Computed values

r2SCAN+rVV10 run on Rb2SeBr2Cl4 (I4/mmm) finished: average Bader charge of Rb = 0.88 e, average Bader charge of Se = 1.14 e, average Bader charge of Br = -0.41 e, average Bader charge of Cl = -0.52 e
DFT (r2SCAN) run on AuInAl (P4/nmm) finished: spectral width of the hyperbolic regime = 0.00 eV, avg. Im ε_inter for λ from 800 to 2500 nm = 20
r2SCAN+U shifted to the HSE06 gap run on BaMnIrO6 (P312) finished: refractive index at 589 nm (E ⊥ c) = 2.72, index of refraction for c-polarized light (589 nm) = 2.32
DFT (r2SCAN) run on CuScSnS4 (Imma) finished: electron effective mass = 0.21 m₀